[r2SCAN+rVV10] tetragonal ZrRb₂Br₆ in I4/m: average volume per atom = 33.1 Å³/atom